{"formula": "Pd3BiSbSe2", "sg": "#12", "xc": "PET-OMAD-S (machine-learned potential)", "bulk modulus B [GPa]": 73}
{"formula": "Ru2Fe4Co5Ni", "sg": "I4/mmm", "xc": "PET-OMat-S (machine-learned potential)", "bulk modulus B [GPa]": 169}
{"formula": "Ga2Al2P3As", "sg": "#25", "xc": "GFN1-xTB (tight binding)", "bulk modulus B [GPa]": 61}
{"formula": "MgInAlO4", "sg": "#160", "xc": "SevenNet-l3i5 (machine-learned potential)", "bulk modulus B [GPa]": 151}
{"formula": "In2Al3P2As3", "sg": "#160", "xc": "PET-OMAD-S (machine-learned potential)", "bulk modulus B [GPa]": 67}
{"formula": "SnSiGe2O8", "sg": "#10", "xc": "rigid-ion Morse (force field)", "bulk modulus B [GPa]": 271}
{"formula": "Ta3WMo2", "sg": "#38", "xc": "GGA-PBEsol", "bulk modulus B [GPa]": 248}
{"formula": "RuCoAl2", "sg": "#123", "xc": "MACE-MPA-0 (machine-learned potential)", "bulk modulus B [GPa]": 185}
{"formula": "Zr2CN", "sg": "#123", "xc": "r²SCAN", "bulk modulus B [GPa]": 248}
{"formula": "Sn2SiGeO8", "sg": "#1", "xc": "SevenNet-0 (machine-learned potential)", "bulk modulus B [GPa]": 22}
{"formula": "SnSi5C6", "sg": "Cm", "xc": "PET-OMAD-S (machine-learned potential)", "bulk modulus B [GPa]": 196}
{"formula": "TiNbO4", "sg": "P-421m", "xc": "MACE-MPA-0 (machine-learned potential)", "bulk modulus B [GPa]": 195}
{"formula": "LuScGeSiO7", "sg": "#1", "xc": "MACE-MPA-0 (machine-learned potential)", "bulk modulus B [GPa]": 145}
{"formula": "3C-gallium phosphide", "expt.": "bulk modulus 89 GPa (cubic)", "xc": "PBEsol+D3", "bulk modulus B [GPa]": 82}
{"formula": "In6AsSb5", "sg": "#156", "xc": "GGA-PBEsol", "bulk modulus B [GPa]": 44}
{"formula": "Ca4Si5Ge3", "sg": "#160", "xc": "PET-OMat-S (machine-learned potential)", "bulk modulus B [GPa]": 54}